Computed values

Formula & Space group & Method & Remark & Energy of mixing from CaTi2O5 and CaPb2O5 in the P-1 structure [meV/atom] \\
\hline
triclinic Pb3TiCa2O10 & P-1 & LDA+U & doubtful: it includes the strain energy of another functional's geometry & 14.83 \\